Compound	System	Method	Result
reactant complex (RC) for the ligand-exchange reaction GaH2F + BH3 → GaH3 + BH2F in the gas phase	spin-zero state	ωB97X-D3(BJ)	boron–fluorine distance for the bond that the reaction forms 3.29 Å; Mayer bond order of the B–F bond formed in the reaction 0.00
protolytic elimination of HBr from BBrF2 + HF to form BF3 in the gas phase	-	ωB97X-D3(BJ)	r(B–F) for the bond formed in the first product 1.32 Å; Mayer bond order (MBO) of the newly formed B–F bond in the first product 1.25; first product's Hirshfeld charge on boron 0.43 e; newly formed H–Br bond distance in product 2 1.42 Å; BO_Mayer(H–Br) of the new bond in product 2 0.99